orthorhombic CuTaS₃ (copper tantalum sulfide) in Pnma, No. 62 was studied in r²SCAN, where its net magnetic moment μ equals 0.00 Bohr magnetons per atom.

cubic SrZr₃N₄ (strontium zirconium nitride) in Pm-3m, No. 221 was studied in r2SCAN+rVV10, where its net magnetic moment μ equals 0.00 Bohr magnetons per atom.

Ta5Pt in C2/m was studied in r²SCAN, where its net magnetic moment μ equals 0.00 Bohr magnetons per atom.

orthorhombic Mn₅GeSi₂ in Amm2, No. 38 was studied in r²SCAN, where its net magnetic moment μ equals 1.79 Bohr magnetons per atom.

Cu16Cd7PdO32 in I-4 was studied in r2SCAN+U (remark: the magnetic order is undecided), where its net magnetic moment μ equals 0.01 Bohr magnetons per atom.

Within HSE06, MgFe3Cr8O16 in P-4m2 (remark: the magnetic order is undecided) is found to have a net magnetic moment μ of 0.00 Bohr magnetons per atom.

Within r2SCAN+rVV10, orthorhombic Hf₄CuSi₃ (hafnium copper silicide) in Pmm2, No. 25 is found to have a net magnetic moment μ of 0.00 Bohr magnetons per atom.

Within r²SCAN, Y8CN3 in R-3m is found to have a net magnetic moment μ of 0.00 Bohr magnetons per atom.

Sr2GeTe2S2 in P21/m was studied in r2SCAN+rVV10, where its net magnetic moment μ equals 0.00 Bohr magnetons per atom.

Ag8Cd4Ge3NbTe12Se4 in Cm was studied in r2SCAN+rVV10 (remark: the magnetic order is undecided), where its net magnetic moment μ equals 0.03 Bohr magnetons per atom.

Within r2SCAN+U, triclinic V₅W₃O₂₀ (vanadium tungsten oxide) in P1, No. 1 (remark: the magnetic order is undecided) is found to have a net magnetic moment μ of 0.11 Bohr magnetons per atom.

Within r²SCAN, orthorhombic NiPtSi (nickel platinum silicide) in Pnma, No. 62 is found to have a net magnetic moment μ of 0.00 Bohr magnetons per atom.